Computed values

Within LAK on r²SCAN geometries, a Ga atom (bonded to 4 O; 3.16 Å from the defect) at an O vacancy (charge +2; the missing O was bonded to 2 In and 2 Zn; nearest metals Zn at 2.1 Å, In at 2.3 Å, In at 2.4 Å, Zn at 2.6 Å and Ga at 3.2 Å) in amorphous InGaZnO4 (remark: such values missed their lab check; a learned potential made the glass) is found to have a quadrupole coupling C_Q of ⁷¹Ga of 26.7 MHz.